Simulation summary

r²SCAN run on YZnAsS (space group R-3m) finished: mean Bader basin volume (Y) = 15.1 Å³, mean Bader basin volume (Zn) = 15.2 Å³, mean Bader basin volume (As) = 29.7 Å³, mean Bader basin volume (S) = 28.0 Å³
r²SCAN+rVV10 run on rubidium manganese scandium telluride (Rb3MnSc3Te8) (space group R-3m) finished: mean Bader basin volume (Rb) = 29.7 Å³, mean Bader basin volume (Mn) = 13.6 Å³, mean Bader basin volume (Sc) = 11.7 Å³, mean Bader basin volume (Te) = 45.5 Å³
r²SCAN run on LaZnB5O10 (space group P21/c) finished: mean Bader basin volume (La) = 17.2 Å³, mean Bader basin volume (Zn) = 9.5 Å³, mean Bader basin volume (B) = 1.3 Å³, mean Bader basin volume (O) = 12.6 Å³
r²SCAN run on V-Pd-Pt compound VPd3Pt2 (space group Cmmm) finished: mean Bader basin volume (V) = 9.5 Å³, mean Bader basin volume (Pd) = 14.8 Å³, mean Bader basin volume (Pt) = 17.4 Å³
r²SCAN run on BaZnO2 (space group R-3m) finished: mean Bader basin volume (Ba) = 26.0 Å³, mean Bader basin volume (Zn) = 23.3 Å³, mean Bader basin volume (O) = 19.8 Å³
r²SCAN run on CaAgF6 (space group C2/m) finished: mean Bader basin volume (Ag) = 11.2 Å³, mean Bader basin volume (Ca) = 12.0 Å³, mean Bader basin volume (F) = 13.4 Å³
r²SCAN run on ullmannite-type PdSbS (space group P213) finished: mean Bader basin volume (Pd) = 18.0 Å³, mean Bader basin volume (Sb) = 21.8 Å³, mean Bader basin volume (S) = 21.1 Å³
r²SCAN+U run on Co2MnTi3(PO4)6 (space group P1) finished: mean Bader basin volume (Co) = 10.7 Å³, mean Bader basin volume (Mn) = 9.5 Å³, mean Bader basin volume (Ti) = 6.8 Å³, mean Bader basin volume (P) = 2.8 Å³, mean Bader basin volume (O) = 15.2 Å³
r²SCAN+rVV10 run on bismuth nickel telluride (BiNi2Te3) (space group R-3m) finished: mean Bader basin volume (Bi) = 29.3 Å³, mean Bader basin volume (Ni) = 12.7 Å³, mean Bader basin volume (Te) = 29.6 Å³
r²SCAN+rVV10 run on cesium lanthanum hafnium sulfide (Cs2La2HfS6) (space group C2/m) finished: mean Bader basin volume (Cs) = 38.0 Å³, mean Bader basin volume (La) = 21.4 Å³, mean Bader basin volume (Hf) = 12.6 Å³, mean Bader basin volume (S) = 33.7 Å³
r²SCAN run on titanium vanadium boride (Ti2V3B6) (space group Cmmm) finished: mean Bader basin volume (Ti) = 8.8 Å³, mean Bader basin volume (V) = 9.3 Å³, mean Bader basin volume (B) = 9.2 Å³
r²SCAN run on scandium zirconium titanium oxide (ScZr2TiO) (space group P4/mmm) finished: mean Bader basin volume (Sc) = 12.6 Å³, mean Bader basin volume (Zr) = 21.9 Å³, mean Bader basin volume (Ti) = 21.9 Å³, mean Bader basin volume (O) = 10.7 Å³
r²SCAN run on double perovskite Ba2MgWO6 (space group Fm-3m) finished: mean Bader basin volume (Ba) = 21.1 Å³, mean Bader basin volume (Mg) = 4.8 Å³, mean Bader basin volume (W) = 8.4 Å³, mean Bader basin volume (O) = 13.0 Å³
r²SCAN+rVV10 run on potassium nickel selenide (K2NiSe2) (space group Immm) finished: mean Bader basin volume (K) = 21.0 Å³, mean Bader basin volume (Ni) = 16.5 Å³, mean Bader basin volume (Se) = 33.4 Å³
r²SCAN run on strontium zirconium nitride (SrZrN2) (space group I-42d) finished: mean Bader basin volume (Sr) = 18.7 Å³, mean Bader basin volume (Zr) = 13.2 Å³, mean Bader basin volume (N) = 19.7 Å³
r²SCAN+rVV10 run on C10H4Cl4N2O2 (space group C2/c) finished: mean Bader basin volume (C) = 8.1 Å³, mean Bader basin volume (H) = 5.3 Å³, mean Bader basin volume (O) = 13.8 Å³, mean Bader basin volume (N) = 16.3 Å³, mean Bader basin volume (Cl) = 30.6 Å³
r²SCAN run on lanthanum gadolinium oxide (La15GdO24) (space group C2) finished: mean Bader basin volume (La) = 20.1 Å³, mean Bader basin volume (Gd) = 16.0 Å³, mean Bader basin volume (O) = 17.1 Å³
r²SCAN+rVV10 run on Rb2GeTeS2 (space group C2/m) finished: mean Bader basin volume (Rb) = 29.6 Å³, mean Bader basin volume (Ge) = 15.5 Å³, mean Bader basin volume (Te) = 51.5 Å³, mean Bader basin volume (S) = 36.6 Å³
r²SCAN run on barium rhodium germanide (Ba2Rh2Ge) (space group C2/c) finished: mean Bader basin volume (Ba) = 26.6 Å³, mean Bader basin volume (Rh) = 24.9 Å³, mean Bader basin volume (Ge) = 22.5 Å³
r²SCAN run on palladium indium antimonide (Pd5In2Sb) (space group I4/mmm) finished: mean Bader basin volume (Pd) = 17.1 Å³, mean Bader basin volume (In) = 15.8 Å³, mean Bader basin volume (Sb) = 18.9 Å³
r²SCAN+U run on cesium rubidium plutonium bromide (Cs3RbPu2Br9) (space group C2/m) finished: mean Bader basin volume (Cs) = 42.9 Å³, mean Bader basin volume (Rb) = 28.4 Å³, mean Bader basin volume (Pu) = 22.9 Å³, mean Bader basin volume (Br) = 44.0 Å³
r²SCAN run on V-Ga compound V5Ga4 (space group I4/mmm) finished: mean Bader basin volume (V) = 12.5 Å³, mean Bader basin volume (Ga) = 16.0 Å³
r²SCAN run on In-Ga compound In3Ga2 (space group C2/c) finished: mean Bader basin volume (In) = 25.4 Å³, mean Bader basin volume (Ga) = 21.4 Å³
r²SCAN+rVV10 run on lithium silver chloride (LiAg2Cl6) (space group P21/c) finished: mean Bader basin volume (Li) = 3.6 Å³, mean Bader basin volume (Ag) = 16.1 Å³, mean Bader basin volume (Cl) = 27.6 Å³